Ta2W3C5 (P-6m2), neutral C interstitial, 40-atom cell, from the pure elements by PBEsol => E_form -0.1 eV
Al8 Cr5 (R3m), Al-site Si (next to 9 Al and 3 Cr), 1 in 16 by r2SCAN (remark: doubtful: the cells may be in different spin or electronic states, so their differences needn't come from the stated change) => substitutional energy 1.1 eV
La4 S1 Se1 Te2 (P2/m), neutral La monovacancy (next to 1 S, 2 Se and 3 Te), 32-atom cell, from the pure elements by PBEsol => E_form 2.3 eV
ScAl2 (P63/mmc), (10-10) surface, 9.2 Å film by optB88-vdW => electronic DOS in a window of about ±0.2 eV centered on the Fermi energy 0.810 states/eV per atom
Al3 Au1 La2 Zn4 (P-4m2) by r2SCAN => unit-cell edge length a 4.316 Å, lattice parameter c 10.77 Å
Al5 Ba1 In1 Sr4 (P-6m2), Al-site Sn (3-fold site), 1 in 20 by optB86b-vdW (remark: doubtful: it includes the strain energy of another functional's geometry) => substitutional energy -0.8 eV
Ca4 Cl1 I1 N2 (R-3m) by r2SCAN+SOC (remark: doubtful: it includes the strain energy of another functional's geometry) => E_f -1.6 eV atom⁻¹
In5 Pd1 Y3 (P31m), neutral Y-on-In antisite (9-fold site), 27-atom cell by HSE06 => electronic DOS in a window of about ±0.4 eV centered on the Fermi energy 0.368 states/eV per atom